Calculated properties

Formula; System; Method; Remark; C 1s BE (vs. EF, one-point calibration to experiment) [eV]
adsorbate-free Cu (111) facet; C atom (bonded to 2 H, C and Si) of intact adsorbed (3-aminopropyl)triethoxysilane, at a coverage of 0.67/nm²; RPBE ΔSCF on r²SCAN+rVV10 geometries; its lab check passed, but had no case like this; 284.44